Calculated properties

[HSE06] GaAlPBi [Pmm2, No. 25] (remark: doubtful: the step to a band edge, which was taken from another method's bands, may not hold here): calculated Eg = 0.0 eV
[HSE06] Ag2LiCl2Br [P3m1, No. 156], +3% biaxial strain in the (0001) plane: calculated Eg = 3.2 eV
[HSE06+D4] Mg2Cl3Br [P-6m2]: calculated Eg = 4.2 eV
[PBE] TaLiS2 [P63/mmc] (remark: doubtful: the gap is so narrow that the bands may be crossed or inverted): calculated Eg = 0.1 eV